Calculated properties

CoSi (P213), interstitial I, I takes a site of Si and pushes that atom out, under 1 bar each of HI and H2, if no compound forms
functional: RPBE on rescaled r2SCAN geometries
remark: not checked against measurements; the small cell strains the interstitial, raising its energy
log10 of the equilibrium concentration of dissolved I in atoms per host atom at 100 °C: -156.9
log10 of the equilibrium concentration of dissolved I in atoms per host atom at 400 °C: -89.4
log10 of the equilibrium concentration of dissolved I in atoms per host atom at 800 °C: -58.0

cubic RuSi (ruthenium monosilicide) (Pm-3m), iodine interstitial defect (I_i), I takes a site of Si and pushes that atom out, under 1 bar each of HI and H2, if no compound forms
functional: RPBE on rescaled r2SCAN geometries
remark: not checked against measurements; the small cell strains the interstitial, raising its energy
log10 of the equilibrium concentration of dissolved I in atoms per host atom at 100 °C: -161.8
log10 of the equilibrium concentration of dissolved I in atoms per host atom at 400 °C: -91.7
log10 of the equilibrium concentration of dissolved I in atoms per host atom at 800 °C: -59.1

NiSi (Pnma), interstitial I, I takes a site of Si and pushes that atom out, under 1 bar of I2, if no compound forms
functional: r2SCAN+rVV10 on rescaled r2SCAN geometries
remark: not checked against measurements; the lowest interstitial has a host atom off its site, which may take a high barrier to reach; the small cell strains the interstitial, raising its energy
log10 of the equilibrium concentration of dissolved I in atoms per host atom at 100 °C: -96.1
log10 of the equilibrium concentration of dissolved I in atoms per host atom at 400 °C: -55.4
log10 of the equilibrium concentration of dissolved I in atoms per host atom at 800 °C: -36.5